Formula, Case, Method, Remark, Initial-state O 1s binding-energy shift (relative to its element's mean in the defect-free film) [eV], Initial-state O 1s binding-energy shift (relative to the same atom without the defect) [eV]
non-crystalline InGaZnO₄ formed by cooling at 270 kelvin per picosecond, "O atom (bonded to 2 In and 2 Ga; 2.87 Å from the defect) at an O vacancy holding one H (charge +1; as H on metal; the missing O was bonded to 1 In and 2 Zn; nearest metals Zn at 1.8 Å, In at 2.2 Å, Zn at 2.3 Å, In at 2.8 Å and Ga at 3.1 Å)", DFT-r2SCAN, "not checked against measurements; a learned potential made the glass; includes a lasting rearrangement of the glass; without the cell's charged background, about 0.2 eV higher per unit of positive charge; with the core hole its sign may differ", 0.03, 0.10